Q: What does r2SCAN meta-GGA give for the (101) surface of TiTa4B6 (Cmmm)?
A: The γ_surf is 3.36 J/m^2.

Q: What does r2SCAN+rVV10 give for the (0 0 1) surface of monoclinic ZnCu₂GeTeS₃ (Cm) (remark: may be polar)?
A: The γ_surf is 1.02 J/m^2.

Q: What does r2SCAN meta-GGA give for orthorhombic RuTh (Cmcm)?
A: The calculated density is 12.40 g/cc, the signed distance to the hull of all other phases (positive above) is -113 meV per atom, the atomisation energy per atom is 6.66 eV/atom and the density of states at the Fermi energy is 0.60 per eV per atom.

Q: What does r2SCAN+U give for Zn2NiSeO6 (R3)?
A: The ΔE_f is -1.22 eV/atom.

Q: What does r2SCAN meta-GGA give for rhombohedral Hf₄AgN₃ (R-3m)?
A: The calculated density is 12.98 g/cc, the signed distance to the hull of all other phases (positive above) is 70 meV per atom, the atomisation energy per atom is 6.75 eV/atom and the density of states at the Fermi energy is 0.21 per eV per atom.

Q: What does r2SCAN+rVV10 give for the (1 0 1) surface of tetragonal InAgGeS₄ (I-4)?
A: The γ_surf is 0.61 J/m^2.

Task: estimate the r2SCAN meta-GGA result for tetragonal GaCu₂BSe₄ (I-4).
Answer: clamped-ion permittivity ε_∞ computed with the r2SCAN functional 8.99

Q: What does r2SCAN+rVV10 give for monoclinic In₆Se₇ (P2₁/m) (remark: without scattering by electrons)?
A: The aa component of the lattice thermal conductivity tensor at 300 K (BTE with r2SCAN force constants) is 0.48 W m⁻¹ K⁻¹, the κ_lat,b (300 K, BTE, r2SCAN) is 0.83 W m⁻¹ K⁻¹, the lattice thermal conductivity along the c axis at 300 K (BTE, r2SCAN) is 0.39 W m⁻¹ K⁻¹, the Tr(κ_L)/3 of the isotopically pure material at 300 K (BTE, r2SCAN functional) is 0.57 W m⁻¹ K⁻¹ and the maximum directional lattice thermal conductivity at 300 K from the Boltzmann transport equation with r2SCAN is 0.83 W m⁻¹ K⁻¹.

Q: What does r2SCAN+rVV10 give for tetragonal BeAg₂SiTe₄ (I-4)?
A: The calculated density is 5.74 g/cc, the signed distance to the hull of all other phases (positive above) is 4 meV per atom and the atomisation energy per atom is 3.31 eV/atom.

Q: What does r2SCAN meta-GGA give for BaSbO2Cl (Cmcm)?
A: The aa component of the lattice thermal conductivity tensor at 300 K (BTE with r2SCAN force constants) is 3.02 W m⁻¹ K⁻¹, the κ_lat,b (300 K, BTE, r2SCAN) is 1.80 W m⁻¹ K⁻¹, the lattice thermal conductivity along the c axis at 300 K (BTE, r2SCAN) is 7.31 W m⁻¹ K⁻¹, the phonon mean-free-path at a normalised accumulated thermal conductivity of 0.5 at 300 K (Peierls–Boltzmann equation, r²SCAN) is 17.5 nm, the Tr(κ_L)/3 of the isotopically pure material at 300 K (BTE, r2SCAN functional) is 4.06 W m⁻¹ K⁻¹ and the four-phonon scattering rate of heat-carrying phonons normalized to their total rate at 300 K (Boltzmann equation, r2SCAN functional) is 7.6 %.

In experiments on Ti (P63/mmc), the mean surface energy is 1.7 J/m².
Q: What does r2SCAN meta-GGA give for the (0001) surface of alpha-titanium?
A: The γ_surf is 2.20 J/m^2.

Q: What does AMSET without the carriers' screening of phonons (r2SCAN's bands fitted to HSE06's, with spin-orbit coupling) give for Ag2ZnSiS4 (I-4)?
A: The relative contribution of polar optical phonons to electron scattering in the pure crystal at 300 K is 82 %, the ratio of the maximum n-type power factor along the best axis to the worst-axis power factor at the same carrier concentration (AMSET, 300 K) is 1.1, the maximum n-type power factor along the best axis at 300 K (AMSET) is 2.8 μW/(cm K²), the σ (AMSET, n_e = 10¹⁹ cm⁻³, T = 300 K) is 160 S/cm and the μ_e (n = 10¹⁹ cm⁻³, 300 K, AMSET) is 100 cm2/V·s.

Q: What does HSE06 hybrid DFT give for monoclinic Ta₂Zn₃O₈ (C2/c)?
A: The electronic part of the relative permittivity (ε_el) is 3.84, the lowest Γ-point optical vibrational wavenumber is 72 cm-1 and the highest zone-centre vibrational frequency including the LO shift is 834 cm-1.

Q: What does Boltzmann equation in the hybrid HSE06 give for LaBi2O4Cl (P4/mmm) (temperature: 300)?
A: The average κ_L at 300 K (HSE06, BTE) is 3.64 W m⁻¹ K⁻¹, the HSE06 Boltzmann-transport lattice thermal conductivity κ_l along the poorest-conducting direction at 300 K is 0.71 W m⁻¹ K⁻¹, the max-to-min anisotropy ratio of the phonon thermal conductivity at 300 K from HSE06 BTE calculations is 7.17, the mean relative phonon linewidth at 300 K (BTE, HSE06) is 4.50 % and the fractional contribution of the wave-like channel to κ_ph at T = 300 K (BTE, HSE06 force constants) is 6.85 %.

Task: estimate the linear response in PBEsol, with spin-orbit coupling result for hexagonal SnRhLa (P-62m).
Answer: electron-phonon coupling constant λ including spin-orbit coupling 0.71

Task: estimate the r2SCAN meta-GGA result for hexagonal Ti₂CAs (P6₃/mmc).
Answer: ΔE_f -1.01 eV/atom